LaNi5Sn (space group P63/mmc)
functional: r2SCAN meta-GGA
magnetic moment: 0.00 μB per atom

Nb<sub>3</sub>Fe<sub>5</sub>Co<sub>3</sub>Al intermetallic (space group P3m1)
functional: r2SCAN meta-GGA
magnetic moment: 1.16 μB per atom

Cr<sub>2</sub>Pd<sub>8</sub>As (chromium palladium arsenide) (space group Immm)
functional: r2SCAN meta-GGA
magnetic moment: 0.00 μB per atom

MnO<sub>2</sub> (manganese oxide) (space group R-3m)
functional: r²SCAN+U+rVV10
magnetic moment: 1.00 μB per atom